DFT results

## ZrV3N4 in R-3m, at 2 GPa
GGA-PBE results
volume per atom: 9.5 Å3/atom